| crystal | symmetry | system | method | remark | result |
|---|---|---|---|---|---|
| OH-terminated amorphous SiO₂ (4.1 OH nm⁻²) | - | O atom (in a molecule with no bond to the surface; bonded to C; accepting 2 H bonds from O) of intact adsorbed acetylacetone (enol), θ = 0.69 nm⁻² | r2SCAN ΔSCF on r2SCAN+rVV10 geometries | not checked against measurements; one small patch, and a learned potential made the glass; the surface is metastable, as it has a lower form | O 1s XPS chemical shift from O bound to C in gas-phase acetylacetone (Hacac) 0.42 eV; initial-state part of the O 1s shift (relative to O bonded to C in gaseous Hacac) 1.19 eV; final-state (screening) part of the O 1s shift (relative to O bonded to C in gaseous Hacac) -0.77 eV |
| HfO₂ on In₂O₃ (both amorphous) | - | O atom (bonded to 1 H at 0.98 Å and 2 In at 2.05 to 2.15 Å; bonded to the added H; 2.9 Å into the amorphous In2O3 from the interface) at an O vacancy with added 2 H (charge +4; 0.3 Å into the amorphous In2O3 from the interface) in a stack | PBEsol ΔSCF on HSE06 geometries | atoms' shifts narrowly missed their lab check; one small model of the interface; includes a wider rearrangement of the stack; atoms move off their sites; the passivant doesn't stay bonded at the defect | change in the same atom's O 1s binding energy on introducing the defect 2.44 eV; contribution of initial-state effects to the oxygen 1s XPS shift compared with the same atom without the defect 1.57 eV; O 1s ΔBE, final-state part (with defect minus without, same atom) 0.87 eV |
| monoclinic HfO₂ | P2₁/c, no. 14 | Sn_Hf-Al_Hf associate, charge -3, atom: O with 1 Al at 1.84 Å, 1 Hf at 2.05 Å and 1 Sn at 2.21 Å, 1.8 Å from the defect | r2SCAN ΔSCF | such values missed their lab check | ΔE_B(O 1s) relative to the same site in the perfect lattice -1.26 eV; O 1s core-level binding energy shift relative to the average over O sites in the perfect crystal -1.51 eV; initial-state term of ΔE_B(O 1s) (defective minus perfect crystal, same site) -1.14 eV; final-state contribution to the O 1s core-level shift relative to the same site in the perfect crystal -0.12 eV |
| amorphous InGaZnO₄ | - | O atom (of a hydroxyl; neighbours Zn at 1.96 Å (which has 4 O), Ga at 2.08 Å (5 O), Zn at 2.31 Å (5 O); H at 0.970 Å; 0.97 Å from the defect) at interstitial H (charge -1; as a hydroxyl; nearest metals Zn at 2.4 Å, Ga at 2.4 Å, Zn at 2.7 Å, In at 3.1 Å and In at 3.3 Å) | LAK ΔSCF on r2SCAN geometries | a learned potential made the glass; metals trap two of the electrons, and in HSE06 such forms are almost never as stable as charge +1; includes a lasting rearrangement of the glass; without the cell's charged background, about 0.2 eV higher per unit of positive charge | O 1s binding energy relative to the average for oxygen in the defect-free film 1.56 eV |
| amorphous phase of In-Ga-Zn-O with 5:1:3 cation stoichiometry | - | O atom (neighbours Zn at 2.08 Å (which has 4 O), In at 2.14 Å (5 O), In at 2.15 Å (5 O), In at 2.28 Å (6 O); 2.69 Å from the defect) at an O vacancy (charge 0; the missing O was bonded to 2 In and 2 Zn; nearest metals In at 1.4 Å, Zn at 1.8 Å, Zn at 2.6 Å, In at 2.6 Å and Zn at 3.1 Å) | LAK ΔSCF on r2SCAN geometries | not checked against measurements; a learned potential made the glass | O 1s binding energy relative to the average for oxygen in the defect-free film -0.28 eV |
| amorphous Ga2O3 | - | O atom (neighbours Ga at 1.84 Å (which has 4 O), Ga at 1.87 Å (4 O), Ga at 2.01 Å (5 O)), defect-free, quenched sample 4 | HSE06 ΔSCF on r2SCAN geometries | not checked against measurements; a learned potential made the glass | O 1s binding energy relative to the average for oxygen in the defect-free film 0.16 eV |
| fluorinated α-Al2O3(0001), with 15.3 bridging F per nm² | - | O atom (bonded to F and 2 Al of the surface) of reacted atomic O (turned into FO (with F from the slab, on Al)), coverage 0.73 per nm² | PBEsol ΔSCF on r2SCAN+rVV10 geometries | not checked against measurements; other products may be lower; less sure, as electrons probably drifted into a level that the hole pulls down | XPS chemical shift of O 1s vs. O bonded to 2 H in H₂O(g) 0.49 eV |
| amorphous phase of In-Ga-Zn-O with 1:3:2 cation stoichiometry | - | O atom (neighbours Ga at 1.84 Å (which has 4 O), Ga at 1.86 Å (5 O), Zn at 1.91 Å (5 O)), quenched sample no. 3, free of defects | r2SCAN ΔSCF | not checked against measurements; a learned potential made the glass | O 1s binding energy relative to the average for oxygen in the defect-free film 0.07 eV |
| amorphous phase of In-Ga-Zn-O with 2:3:1 cation stoichiometry | - | O atom (neighbours Ga at 1.93 Å (which has 4 O), In at 2.16 Å (6 O), In at 2.18 Å (5 O), In at 2.41 Å (6 O)), quenched sample no. 2, free of defects | r2SCAN ΔSCF | not checked against measurements; a learned potential made the glass | O 1s binding energy relative to the average for oxygen in the defect-free film 0.09 eV |
| monoclinic ZrO2 | P21/c | Pd on Zr's site, charge -2, atom: O with 1 Pd at 1.97 Å and 2 Zr at 2.00 to 2.15 Å, 2.0 Å from the defect | r2SCAN ΔSCF | such values missed their lab check | ΔE_B(O 1s) relative to the same site in the perfect lattice -0.40 eV; O 1s core-level binding energy shift relative to the average over O sites in the perfect crystal -0.62 eV; initial-state term of ΔE_B(O 1s) (defective minus perfect crystal, same site) -0.15 eV; final-state contribution to the O 1s core-level shift relative to the same site in the perfect crystal -0.25 eV |
| amorphous phase of In-Ga-Zn-O with 3:1:1 cation stoichiometry | - | hydroxyl's O at interstitial H (charge -1; with two electrons trapped on metals) | r2SCAN ΔSCF | a learned potential made the glass; without the cell's charged background, about 0.2 eV higher per unit of positive charge; most sites may ionize in a larger cell; most sites include a lasting rearrangement of the glass; most sites are probably less stable than at charge +1 | average O 1s binding energy shift of 15 sites with respect to the O average in the defect-free film 1.20 eV; lowest O 1s core-level shift among 15 sites, relative to the mean O 1s binding energy of the defect-free film 0.50 eV; O 1s core-level shift (CLS) from the mean O 1s BE of the defect-free film, maximum across 15 sites 1.78 eV; mean O 1s core-level binding-energy shift over the 5 sites bonded to 2 In (relative to the O mean in the defect-free film) 1.07 eV; ΔBE(O 1s) vs. the defect-free film's O mean, avg. of the 3 sites bonded to 2 In + 1 Zn 0.95 eV |
| (0001) surface of β-Si₃N₄ with NH₂ and NH coverages of 6.0 and 6.0 nm⁻² | - | O atom (in C8H11O2Si; bonded to C and Si; one of 2 alike) of the adsorbed product of the step N-H* + SiPh(OMe)3 → N-SiPh(OMe)2* + MeOH, θ = 0.67 nm⁻² | r2SCAN ΔSCF on r2SCAN+rVV10 geometries | not checked against measurements; the product may have lower forms | core-level O 1s binding-energy shift (relative to O bonded to C and Si in gaseous SiPh(OMe)3) -1.36 eV; initial-state part of the O 1s shift (relative to O bonded to C and Si in gaseous SiPh(OMe)3) -0.41 eV; final-state (screening) part of the O 1s shift (relative to O bonded to C and Si in gaseous SiPh(OMe)3) -0.95 eV |